Computed values

When Ag4P2S7 (space group C2/c, monoclinic) is calculated with HSE, the calculated Eg^dir is 2.97 eV and the calculated Eg (with SOC) is 2.90 eV. We ran r²SCAN on Sc5Te2 (space group C2/c, monoclinic) and found that its volume is 25 Å³/atom. We ran r²SCAN on Ca3Pt2Al3 (space group Cmcm, orthorhombic) and found that its density is 5.42 g/cc, its decomposition energy (negative if stable) is 28 meV/atom, its atomization energy per atom is 4.39 eV atom⁻¹ and its density of states at the Fermi energy is 0.45 per eV per atom. We ran r²SCAN on Hf3As2 (space group Pnma, orthorhombic) and found that its incompressibility is 143 GPa. We ran r2SCAN+rVV10 on AlSiO3 (space group P-31m, trigonal) and found that its density is 3.20 g/cc, its decomposition energy (negative if stable) is 88 meV/atom and its atomization energy per atom is 6.40 eV atom⁻¹. When CaMg12 (space group I4/mmm) is calculated with r²SCAN, the net spin moment is 0.0 μ_B/atom. When YCoW2O8 (space group P-1, triclinic) is calculated with r2SCAN+U (remark: the magnetic order is undecided), the net spin moment is 0.2 μ_B/atom. When Sc2MnNi3 (space group P6_3/mmc, hexagonal) is calculated with r²SCAN, the largest atom-resolved magnetic moment is 3.32 Bohr magnetons, the saturation magnetic polarisation Js is 0.48 T, the abs(P(EF)) is 20 % and the lowest energy among non-FM spin configurations, referenced to FM is 88 meV per magnetic atom. We ran r2SCAN+rVV10 on a (11-21) slab of SrAl5 (space group P6/mmm, hexagonal) and found that its WF is 3.8 eV. When Ba4VN4 (space group P-1) is calculated with r2SCAN+rVV10, the incompressibility is 37 GPa. We ran r2SCAN+D4 on HfGeTe4 (space group Cmc2_1, orthorhombic) and found that its shear modulus μ is 19 GPa and its E-modulus is 46 GPa. We ran r2SCAN+rVV10 on a (2 1 3) slab of AgCuZnSnS4 (space group I-4, tetragonal) (remark: may be polar) and found that its surface energy γ is 0.7 J m⁻². We ran RPBE on the (201) surface of Sc4AsTe3 (space group Cmmm) (remark: on (201), N next to Sc, H to As and Sc) and found that its activation barrier Ea for dissociating gaseous NH3 on the surface, calculated with the RPBE functional is 0.82 eV, its ΔE‡(NH3* dissociation, RPBE) is 1.49 eV, its ETS for NH3 dissociation in RPBE is 0.823 eV and its RPBE energy of NH3 fragments coadsorbed on neighboring sites is 0.79 eV. We ran r²SCAN on YZn2 (space group Fd-3m, cubic) and found that its lowest energy change on exchanging the positions of two dissimilar atoms is 1.86 eV. When Y36Mo5SeO72 (space group P-1, triclinic) is calculated with r²SCAN, the net spin moment is 0.0 μ_B/atom. When a (0 2 1) slab of Ni3B (space group Pnma, orthorhombic) (no spin) is calculated with r²SCAN, the surface energy γ is 2.6 J m⁻². We ran r²SCAN on Ba3(BO3)As (space group P6_3/mmc, hexagonal) and found that its density is 4.91 g/cc, its decomposition energy (negative if stable) is -42 meV/atom and its atomization energy per atom is 5.50 eV atom⁻¹. We ran band alignment (HSE06, as a correction to r2SCAN+rVV10) on the (001) surface of Ag2HgSiTe4 (space group I-42m) and found that its lower of the HER and OER driving forces at pH 7 for the most stable facet (HSE06) is -0.35 eV. When Ru3Os (space group P63/mmc) is calculated with r²SCAN, the net spin moment is 0.0 μ_B/atom. When Li2CuCoO4 (space group P2/m, monoclinic) is calculated with r²SCAN, the volume is 8 Å³/atom. When Ag2BeSnS4 (space group I-4, tetragonal) is calculated with r²SCAN, the net spin moment is 0.0 μ_B/atom. When La4CoSi5O18 (space group Pm) is calculated with HSE, the calculated bandgap energy is 2.7 eV. When Ti9O2N4 (space group C2/m) is calculated with r²SCAN, the volume is 11 Å³/atom. We ran r²SCAN on VMo2 (space group C2/m, monoclinic) and found that its volume is 15 Å³/atom. We ran r2SCANh on Hg3Cd8CrTe12 (space group P1) and found that its E_form is -0.5 eV atom⁻¹. When Bi incorporated on the Si sublattice (Bi_Si) in Zn2SiO4-IV is calculated with the study of a defect (r2SCAN, against HSE06's band edges), the defect formation energy (DFE) with EF at the center of the band gap, under defect-favoring growth conditions is 2.93 eV. We ran r²SCAN on chalcopyrite AgAlS2 (space group I-42d) and found that its density is 3.89 g/cc, its decomposition energy (negative if stable) is -79 meV/atom and its atomization energy per atom is 4.01 eV atom⁻¹. Experimentally, AgAlS2 (I-42d) has a density of 3.94 g/cm³ (chalcopyrite). When a (1 1 1) slab of Zr3In2N (space group P4_132, cubic) is calculated with r²SCAN, the surface energy γ is 1.4 J m⁻². We ran the study of adsorption in HSE06 (starting from r2SCAN's structures) on a (0 1 0) slab of La2O2(O2) (space group C2/m, monoclinic) (slab: large) and found that its energy of adsorption of OH from the Heyd–Scuseria–Ernzerhof (HSE06) functional is 0.69 eV. When Ca4TiN4 (space group P-1, triclinic) is calculated with HSE, the calculated bandgap energy is 2.5 eV. We ran r²SCAN on ZrTa2C (space group Cmmm, orthorhombic) and found that its volume is 16 Å³/atom. We ran r²SCAN on a (1 3 1) slab of Nb7B6C3 (space group Cmmm, orthorhombic) and found that its surface energy γ is 2.2 J m⁻².